Computed values

1. G-phase MnAl12, Zn(Al), 1 in 24: PET-OMat-S (machine-learned potential) energy of substitution 0.18 eV
2. CaMg2MnSe4 [Fmmm], V(Mn)⁰, 32-atom cell, from the pure elements: MS0 (remark: doubtful: it includes the strain energy of another functional's geometry) formation enthalpy 2.05 eV
3. Cu2Ga2SeTe3 [C2], Pb(Ga), 1 in 8: PBEsol energy of substitution 1.14 eV
4. YPt2Cu [I4/mmm], (100) surface plane, 8.2 Å film: r2SCAN+SOC electronic density of states near the Fermi level (within about 0.2 eV) 0.421 states/eV per atom